Zn4Cd6Sr in #187
functional: HISS
volume: 21.4 Å³ per atom

Hf6NiGa2 in P-62m, -1.5% uniaxial strain along [0001]
functional: DFT-PBEsol
volume: 18.5 Å³ per atom

AuPd5 in #123
functional: DFT-r2SCAN
volume: 15.3 Å³ per atom

GaCsSe2 in #71, P = 8 GPa
functional: DFT-PBEsol
volume: 25.4 Å³ per atom

C4H7BrAtNS2 in Cc
functional: DFT-PBEsol
remark: doubtful: the cell isn't fully relaxed
volume: 14.7 Å³ per atom

InAuGeSe2S2 in #5, +1.6% strain applied along the [100] axis
functional: DFT-PBEsol
volume: 23.9 Å³ per atom

AlGaInSb3 in #8, -3% strain applied along the [001] axis
functional: DFT-r2SCAN
volume: 30.7 Å³ per atom

BiNaCl6 in #166
functional: PET-OMat-S (machine-learned potential)
volume: 35.0 Å³ per atom